Simulation summary

With r2SCAN+rVV10, we obtain for LaTiSb3 (Pbcm) a closest Ti–Sb contact distance of 2.75 angstrom, a first-neighbor distance r(Sb–Sb) of 3.09 angstrom and a closest La–Sb contact distance of 3.34 angstrom. With r²SCAN, we obtain for Al23V4 (P6_3/mmc) a closest V–Al contact distance of 2.52 angstrom and a first-neighbor distance r(Al–Al) of 2.72 angstrom.